First-principles data

formula & space group & system & functional & remark & result \\
\hline
Sn$_3$Si$_2$C$_3$ & Fmm2 & fixed Ge$_3$Si$_2$C$_3$ cell & r2SCAN & - & lowest zone-center optical phonon frequency (negative if imaginary) 83.55 cm⁻¹ \\
BaAs$_2$O$_4$ & R$\bar{3}$m & - & evGW0@r²SCAN & - & computed energy gap 3.4 eV \\
RaMg2S2O & Immm & - & r2SCAN & without LO-TO splitting & highest-frequency Γ mode without LO–TO splitting 693 cm⁻¹ \\
BaSn$_2$Te$_3$ & C2/c & - & PBEsol & - & V/N 38 Å3/atom \\
RbLiH$_2$Cl$_4$ & I422 & - & SevenNet-0 (machine-learned potential) & - & V/N 23 Å3/atom \\
ScIrCoGa & F$\bar{4}$3m & - & HSE06 & - & Hill-averaged Poisson ratio 0.254; polycrystalline longitudinal elastic wave velocity v$_l$ 5.566 km/s; polycrystalline transverse sound velocity 3.195 km/s; θ$_D$ from the mean sound velocity 437.4 K \\
RbLiO & F$\bar{4}$3m & - & LDA & without LO-TO splitting & highest-frequency Γ mode without LO–TO splitting 286 cm⁻¹ \\
LiZnAs & R$\bar{3}$m & - & r²SCAN+rVV10 & - & formation enthalpy -0.4 eV per atom \\